Computed values

Compound	Symmetry	Functional	Formation energy [eV/atom]
LuTe	P-6m2	OFR2	-1.21
NaIn2Br3	Immm	HSE	-1.06
Pd2NiSiGe2	P-4m2	MACE-MPA-0 (machine-learned potential)	-0.29
YInS₃	Cmc2₁	LDA	-1.42